First-principles data

Formula, Symmetry, Theory, Result
Ba2PbBiO6, C2/m, r2SCAN meta-GGA, density 8.06 g/cm³; energy above competing phases 1 meV/atom; cohesive energy 4.56 eV/atom; states at Fermi level 0.09 per eV per atom
Hf₄CoGa, F-43m, "r²SCAN, from the optical spectrum", plasma energy of the free electrons 1.45 eV